{"formula": "BaAg2SnS4", "sg": "I222, #23", "xc": "r2SCAN", "magnetic moment [μB/atom]": 0.00}
{"formula": "Bi2Sb2Te3(0001) surface", "sg": "R-3m, #166", "xc": "r2SCAN+rVV10", "surface energy [J/m2]": 0.23}
{"formula": "Mn2FeZnN", "sg": "P4/mmm, #123", "xc": "r2SCAN", "largest atomic moment [μB]": 3.04, "magnetisation [T]": 0.00, "size of the spin polarisation at Fermi level [%]": 0.00, "lead of parallel spins over the best other order [meV per magnetic atom]": -15}
{"formula": "lithium titanium disulfide", "sg": "R3m, #160", "xc": "LDA", "density [g/cm³]": 3.25, "energy above competing phases [meV/atom]": 56, "states at Fermi level [per eV per atom]": 0.50}